Computed values

AuCu3Sn4 (space group P-3m1), (10-10) slab, 7.2 Å thick film | SevenNet-l3i5 (machine-learned potential) | surface energy: 0.50 J/m²
HfZrO4 (space group P2_1/m), (010) slab, 5.4 Å thick film | PBE | electron affinity: 2.52 eV
Te (space group C2), As substituting for Te (site 2 of 2), under +1.5% of biaxial strain in the (11-20) plane, 1 in 24 | PBEsol (remark: doubtful: it includes the strain energy of another functional's geometry) | substitution energy: 0.52 eV
LaNiBN (space group P4/nmm) | LDA | lattice constant a: 3.700 Å | lattice constant c: 7.231 Å [experiment: a = 3.72 Å (tetragonal)]
RuCoAl2 (space group P4/mmm) | MACE-MPA-0 (machine-learned potential) | shear modulus (Hill average): 116.0 GPa | Young's modulus (Hill average): 287.8 GPa | elastic constant C11: 321.6 GPa | elastic constant C12: 120.0 GPa | elastic constant C13: 107.2 GPa | elastic constant C33: 349.0 GPa
Ti2Ag (space group I4/mmm), (001) surface, 17.8 Å film | r2SCAN | work function: 3.93 eV
GeSi2O6 (space group C2), Al substituting for Si, 1 in 8 | WC | net spin moment of the cell: 1 μB | largest spin moment on one atom: 0.118 μB
InCo (space group Pm-3m), (110) slab, 4.3 Å thick film | PET-OMat-S (machine-learned potential) | surface energy: 1.00 J/m²
wurtzite InAs (space group P6_3mc), (10-10) slab, 14.9 Å thick film | PBE | ionization potential: 4.83 eV [experiment: InAs (F-43m): ionisation energy = 5.42 eV]
LaCu2Si2 (space group I4/mmm), (100) slab, 8.3 Å thick film | r2SCAN | surface energy: 1.55 J/m²
WTaGeSi3 (space group P4mm) | MACE-MPA-0 (machine-learned potential) | volume: 14.4 Å³ per atom
Ge5Si9 (space group Imm2) | SevenNet-l3i5 (machine-learned potential) | shear modulus (Hill average): 41.14 GPa | Young's modulus (Hill average): 105.8 GPa
cubic GaN, (110) slab, 6.4 Å thick film | BLYP | surface energy: 1.49 J/m²
Cu3BrI2 (space group Imm2) | PBE | transverse speed of sound in a polycrystal: 1.606 km/s | elastic Debye temperature: 180.0 K
W2Se3Te (space group P3m1), Bi replacing Te (Bi_{Te}), 1 in every 4 substituted | PBE (remark: doubtful: the moment doesn't fit the electron count, so bands are partly filled on this k-mesh) | net spin moment of the cell: 0.723 μB | largest spin moment on one atom: 0.132 μB
Sn2S3Se (space group Cm) | rev-vdW-DF2 | calculated band gap: 0.89 eV
RuNiSi2 (space group P4/mmm) | r2SCAN | calculated band gap: 0.00 eV
c-BAs, (110) slab, 11.9 Å thick film | PBE | electron affinity: 4.92 eV
MgSi (space group P-1), (010) surface, 17.3 Å film | RPBE (remark: doubtful: it includes the strain energy of another functional's geometry) | surface energy: 0.71 J/m²
Cu2Sb (space group P4/nmm), Fe substituting for Cu (12-fold site), 1 in 16 | PBEsol (remark: doubtful) | net spin moment of the cell: 1.907 μB
CdZnSeTe (space group R3m), (11-20) surface, 6.6 Å film | PBE | ionization potential: 5.47 eV
CuO, (101) surface slab, roughly 8 angstroms thick | r2SCAN | density of states within about 0.2 eV of the Fermi level: 0.691 states/eV per atom
4H-Ge, (0001) slab, H-terminated 6.7 Å slab | r2SCAN | distance between the film's outermost nuclei other than H: 4.002 Å | shortest distance between two atoms other than H: 2.439 Å
CrF3 (space group R-3c), neutral H interstitial (H_{i}), 32-atom host supercell, Cr-rich regime | revPBE (remark: doubtful: it includes the strain energy of another functional's geometry) | formation energy: 1.53 eV